Within r²SCAN+rVV10, the band of the O-H stretch of weakly hydrogen-bonded OH bonded to Si (the lower in wavenumber of 2 such; 2 modes per cell) at the reacting site before the step O-H* + HfCp2Me2 → O-Hf(C5H5)2Me* + CH4 on α-cristobalite SiO2(101) with 4.9 single silanols per nm² (1.6 nm² cell) (remark: not checked against measurements) is found to have an IR band intensity per simulation cell (electric field along the surface normal) of 35 km/mol.